Calculated properties

Calculations on Cu3Ga2(SeO3)6 (P2_1/c) with r2SCAN yield a VB1–VB2 splitting in the spin channel of the VBM of 0.14 eV.